reaction Ir(C2H4)2(Cp)* → Ir(C2H4)(Cp)* + C2H4* on Ir(111) precovered with 7.4 O per nm², 1.61 nm² cell by r²SCAN+rVV10//rev-vdW-DF2 (remark: the same calculation in rev-vdW-DF2 missed its lab check on clean surfaces' barriers; the barrier may be far too high, as the path may not begin at the reactant's lowest pose; DFT didn't follow the whole path) => forward barrier E$_a$,fwd, referenced to the adsorbed reactant 1.38 eV
corundum (Al$_2$O$_3$), carbon atom occupying an oxygen lattice site ($\mathrm{C_{O}}$), net spin 0 μB at charge +6 and 1 μB at charge +5, in a metastable form at charge +6 by DD-r²SCAN (remark: it has rearranged away from the named sites; one charge is never the lowest (negative U); the same atoms are lower as another defect; an unsure charge correction; such barriers missed their lab check, and real ones can be far lower) => E$_b$,p (classical, CC diagram, q = +5 before capture) 0.05 eV, ΔE$_b$ for h⁺ capture (Marcus), initial charge state +5 0.04 eV
rearranged form of bare monoclinic HfO2(001), then modified (added HCl: 2.8 per nm²), recoil ejection of HfCl from the surface, kick along the outward normal to the group HfCl as a whole, which has 5 Hf-O bonds to the surface and whose Hf lies 2.05 Å below the highest atom, 1.06 nm² cell at 0 K, one trajectory after a recoil of 17.85 eV, the departing fragment being the kicked atoms with any ligands that hung on them, less any that have broken away by r²SCAN molecular dynamics => retarding force on the leaving fragment at 122.8 fs 3.08 eV/Å, retarding force on the leaving fragment at 157.3 fs 1.76 eV/Å, retarding force on the leaving fragment at 196.3 fs 0.38 eV/Å, retarding force on the leaving fragment at 236.8 fs 2.29 eV/Å, retarding force on the leaving fragment at 282.94 fs 0.34 eV/Å
(2×1)-reconstructed Ge(100) surface with each dimer atom capped by one H, Zr atom (in C6H18N3Zr; bonded to 3 N, and to Ge of the surface) of the adsorbed product of the step Ge-H* + Zr(NMe2)4 → Ge-Zr(NMe2)3* + HNMe2, coverage 0.78 per nm² by PBEsol ΔSCF on r²SCAN+rVV10 geometries (remark: not checked against measurements; the product may have lower forms; less sure for a transition metal in a compound) => Zr 3d5/2 core-level shift vs. Zr bonded to 4 N in gas-phase Zr(NMe2)4 -0.12 eV
aqueous Br$_2$ oxidizing the Si-Si bond of the silicon model cluster SiH$_3$-SiH$_3$, 3 further explicit waters, etchant at 1 mol/L, one-step oxidation by ωB97M-V/SMD//B3LYP-D4 (remark: this method missed its lab check) => Δ‡G at 25 °C (greatest increase from the reactants or any preceding local minimum) 90.9 kJ mol⁻¹, log10 of the pseudo-first-order Eyring rate constant per bond in s⁻¹ at 25 °C and 1 mol/L etchant -3.1, log k$_2$ (Eyring, per bond, k$_2$ in M⁻¹ s⁻¹, 25 °C, infinite dilution) -3.1
OH-terminated amorphous SiO$_2$ (4.1 OH nm⁻²), band of the Si-O stretch of O bonded to Hf and Si (mixed with the motion of the slab's own bonds; the lower in wavenumber of 2 such; one mode per cell) at the reacting site before the step O-H* + (O)2Hf(C5H5)(NMe2)* → (O)3Hf(C5H5)* + HNMe2 (earlier: HfCp(NMe2)3 binds at O-H and loses NMe2 as HNMe2, then the grafted group loses NMe2 as HNMe2 to another O-H), 1.5 nm² cell by r²SCAN+rVV10 (remark: such values missed their lab check in r2SCAN+rVV10; one small patch, and a learned potential made the glass) => ω$_{harm}$ 960 1/cm
β-Ga$_2$O$_3$ (C2/m, #12), pair made of a zinc atom occupying a gallium lattice site and a chlorine atom occupying an oxygen lattice site ($\mathrm{Zn_{Ga}}$–$\mathrm{Cl_{O}}$), in its lowest form at each charge by r²SCAN (remark: not checked against measurements) => lowest eigenvalue of the elastic dipole tensor in charge state 0 (positive for lattice expansion) 10.6 eV, P$_2$ (q = 0), elastic dipole tensor eigenvalue with P$_1$ ≤ P$_2$ ≤ P$_3$ (positive for expansion) 13.4 eV, largest principal value of the elastic dipole tensor in charge state 0 (positive for lattice expansion) 14.1 eV
saturated AlN(10-10) with one Al–OH bond per topmost Al and one N–H bond per topmost N, band of the N-H stretch of weakly hydrogen-bonded NH bonded to three Al (the higher in wavenumber of 2 such; one mode per cell) at the reacting site after the step O-H* + MoO2Cl2 → O-MoO2Cl* + HCl, 0.9 nm² cell by r²SCAN+rVV10 (remark: the product may have lower forms) => average length of the bonds undergoing the stretching vibration 1.025 Å, Cartesian IFC between the bonded atoms in the bond direction 37.7 eV/Å², HB length (H...O) 2.22 Å
polar Pca2₁ phase of ZrO$_2$ with 6.25 cat.% Lu and compensating vacancies on 1.56% of O sites, clamped to the polar phase's (001) plane at -2% biaxial strain, in its own lowest orientation, one quasi-random Zr30Lu2O63 cell by GGA-PBEsol (remark: not checked against measurements) => energy above the polar Pca2_1 film -23.7 meV per formula unit
TaC/o-Hf$_{0.5}$Zr$_{0.5}$O$_2$/TaC stack in short circuit ((001)-oriented Pca2_1 film, Ta-terminated (111) electrodes), 8 cation planes thick, ordered alloy, rock-salt TaC strained to fit the film, abrupt single-domain model, polarization counted from cubic fluorite, polarized from bottom to top, with one O moved from the film's outermost layer into the electrode at the bottom interface, one per 79 Å², neutral cell, planes counted from the interface that the polarization points away from by r²SCAN+rVV10 (remark: not checked against measurements) => PDOS of cation plane 7 at the Fermi level 0.0091 per eV per cation, PDOS of cation plane 8 at the Fermi level 0.21 per eV per cation
the reaction CH4* → CH3* + H* on Al/Ir-terminated IrAl(110) precovered with 7.8 CH3 per nm², 1.02 nm² cell by optB88-vdW//rev-vdW-DF2 (remark: not checked against measurements) => reaction energy with each species adsorbed separately 1.46 eV
gaseous Ge(dmamp)2, name: bis(1-dimethylamino-2-methyl-2-propoxo)germanium by G0W0@ωB97X-D3(BJ)//ωB97X-D3(BJ) => electron binding energy of occupied level 19, numbered downward from the highest with degenerate levels taken together 16.4 eV, electron binding energy of occupied level 20, numbered downward from the highest with degenerate levels taken together 16.9 eV, electron binding energy of occupied level 21, numbered downward from the highest with degenerate levels taken together 17.8 eV, electron binding energy of occupied level 22, numbered downward from the highest with degenerate levels taken together 18.1 eV, electron binding energy of occupied level 23, numbered downward from the highest with degenerate levels taken together 19.8 eV